Computed values

Task: estimate the HSEsol result for Cs2CuGaCl6 (Fm-3m).
Answer: calculated direct gap E<sub>g</sub>^dir 1.32 eV, calculated band-gap energy (incl. SOC) 1.31 eV, volumetric mass density 4.18 g cm⁻³ and energy above the convex hull of competing phases 85 meV atom⁻¹

Task: estimate the r2SCAN meta-GGA result for ordered GaSb<sub>0.5</sub>P<sub>0.5</sub> (I-42d, #122).
Answer: calculated direct gap E<sub>g</sub>^dir 1.23 eV